Simulation summary

Crystal; Space group; System; Theory; Theoretical energy band gap [eV]
Co2Pt7; P-31m, No. 162; -; AM05; 0.00
MgCd2Sc6Pb3; C2/m; -; r²SCAN+SOC; 0.00
MgCdBeSnS4; I-4, No. 82; -; CAM-B3LYP; 3.66
AcLaTl2Te3Se; C2/m; +1% biaxial strain in the (001) plane, other dimensions held; HSE06; 1.91